First-principles data

The reaction O-H* + Ru(EtCp)2 → O-Ru(EtCp)* + EtCpH (Ru(EtCp)2 = bis(ethylcyclopentadienyl)ruthenium) at a full inhibitor layer of butanethiol (bound by BuSH + OH* → C4H9S* + H2O; 5.2 per nm²), less one molecule per cell, on a-InGaZnO₄ slab with 6.9 surface OH per nm² (lateral cell area: 1.16 nm²) was studied in r²SCAN+rVV10 (remark: not checked against measurements; a higher saddle may lie on the way; a lower path may exist; a spectator ligand has slipped on or left its metal; one patch of a glass that a learned potential made; the reference layer relaxed to a lower form; the slab has a lower form), where its ETS relative to the separated reactants equals 3.54 eV, its Ea from the adsorbed state equals 4.24 eV and its change in transition-state energy on inhibition, inhibited minus uninhibited, most favourable site on each surface equals 2.92 eV.